DFT results

| crystal | space group | case | theory | result |
|---|---|---|---|---|
| Cd2HfSnO6 | P21/c | - | SevenNet-0 (machine-learned potential) | bulk modulus 164 GPa |
| Y4Pd3Ge | Pmm2 | neutral H interstitial, 32-atom cell | PBEsol | density of states within about 0.4 eV of the Fermi level 0.664 states/eV per atom |
| (101) Z-phase NbCrN surface | - | thickness t = 8.3 Å | r2SCAN+rVV10 | density of states within about 0.2 eV of the Fermi level 0.630 states/eV per atom |
| α-LiMgN | F-43m, cubic | - | PBEsol | volume 10.2 Å³/atom |
| Sn2PbGe2STe4 | P1 | - | HSE06 | median energy of the optical transitions 2.354 eV |
| InAlAs2 | P3m1 | (11-20) surface, 8.3 Å film | HLE16 | calculated smallest direct gap 1.909 eV |
| (010) CdHg2SeTe2 surface | Cmc2_1, orthorhombic | thickness t = 11.7 Å | r2SCAN+D4 | ionization energy 5.35 eV |
| (110) CsCl-type RhZn surface | - | thickness t = 6.3 Å | PET-OMAD-S (machine-learned potential) | surface energy 1.87 J/m2 |